First-principles data

Crystal	System	Functional	Remark	Electronic energy of the fourth transition state relative to the separated reactants (Si-N breaks) [kJ/mol]
the aqueous cleavage of the Si-N bond of Si(NH2)(OH)2-NH2 (a cluster model of silicon nitride) by OH⁻	3 further explicit waters, etchant at 1 mol/L, associative path	ωB97M-V/SMD//B3LYP-D4	this method missed its lab check	-71.4